Simulation summary

| compound | space group | case | theory | remark | result | measured |
|---|---|---|---|---|---|---|
| ZnNiLaSi2 | No. 119 | - | phonons alone in PBEsol, at 300 K | - | 300 K mean free path of conduction electrons 10.8 nm | - |
| alpha-tin monoselenide | - | - | HSE06 | - | calculated band gap 0.88 eV | band gap = 0.9 eV (orthorhombic) |
| AlCaLiN2 | No. 156 | - | r²SCAN with independent particles and HSE06's gap, where absorption reaches 1 per μm | by direct transitions alone, 0.30 eV above the indirect gap | photon energy at α = 1 × 10⁴ cm⁻¹ 3.49 eV | - |
| Cd4Cs3As4 | No. 25 | - | r²SCAN | - | intermediate plasma frequency ω_p normalized to the smallest ω_p 5.7 | - |
| LiSbS2 | No. 12 | start: r²SCAN | GW (G0W0@r²SCAN) | - | calculated band gap 2.49 eV | - |
| ZrIn2S4Cl2 | No. 164 | - | HSE06+D3 | - | net spin moment 0.00 Bohr magnetons per atom | - |
| V-phase AlSc2Si2 | - | - | r²SCAN, for the best-conducting or the mean polarisation | - | first plasmon energy E_p (best-conducting or mean polarisation) 16.47 eV | - |
| AlGa3Se4 | No. 156 | - | rev-vdW-DF2 | - | net spin moment 0.00 Bohr magnetons per atom | - |
| MgHgO2 | R-3m | - | HSE06 | - | net spin moment 0.00 Bohr magnetons per atom | - |
| Ta2SnNaS4 | No. 156 | - | r²SCAN | - | volume per atom 19.4 Å^3/atom | - |
| Rh3Zn | I4/mmm | - | r²SCAN | - | transparency bandwidth above the lowest plasmon energy 0.00 eV; width of the photon-energy range with indefinite permittivity 0.00 eV; lightness index L* 88; minimum plasma energy over polarizations 3.19 eV | - |
| CaGeSb2 | No. 123 | - | r²SCAN | - | volume per atom 25.2 Å^3/atom | - |